## clean W(110) vs. a-Si3N4 bearing 4.3 NH2/nm² and 4.3 NH/nm², initial uptake of MoCl5 after the inhibitor p-toluidine (100 Pa; a full layer wherever it stays), precursor gas at 10 Pa
transition-state theory on rev-vdW-DF2//r²SCAN+rVV10 (no better than guessing on published processes) results
remark: this method missed its lab check on sticking probabilities; first steps on ideal surfaces, not a film's selectivity; one patch of a glass that a learned potential made; the limits are for a further step that takes 1 s or no time; the slab has a lower form; this approach missed its lab check on selectivity; uptake on Si3N4 may be too high; uptake on W(110) may be too high
lower limit of the common logarithm of the W(110)-to-Si3N4 uptake-rate ratio at 550 °C: -11.9
upper limit of the log10 uptake-rate ratio W(110)/Si3N4 at 550 °C: 1.4